First-principles data

With optPBE-vdW, we obtain for CuV (#123) an average volume per atom of 12.7 Å³ per atom.
Calculations on Ni3PtBa2 (#166) (+2% axial strain in the [0001] direction) with DFT-PBEsol yield a theoretical band-gap energy of 0.00 eV.
With DFT (LDA), we obtain for MnAuPd (I4mm) (remark: not the ground state) a D(E) averaged from about 0.2 eV below to about 0.2 eV above EF of 0.534 states/eV per atom, a ⟨vF⟩ of 4.742 10⁵ m/s, a spin polarization near the Fermi level of -36.93 % and a maximum atom-resolved spin moment of 3.507 μB.
Calculations on Sn2YLaSb2O12 (#157) ((0001) plane strained biaxially by +2.25%) with DFT-PBEsol yield an average volume per atom of 14.1 Å³ per atom.
Calculations on SnIn2Se (#31) with DFT-PBEsol yield a total energy with respect to the I-42d-ordered phase of 20.68 meV/atom.
With DFT-HSE06, we obtain for GaIn2P3 (#12) a D(E) averaged from about 0.4 eV below to about 0.4 eV above EF of 0.231 states/eV per atom.
Calculations on NiIr6Ru (#123) with AM05 yield a D(E) averaged from about 0.2 eV below to about 0.2 eV above EF of 1.045 states/eV per atom.
Calculations on Cu3AuPd (#15) with r²SCAN+rVV10 yield a D(E) averaged from about 0.2 eV below to about 0.2 eV above EF of 0.288 states/eV per atom.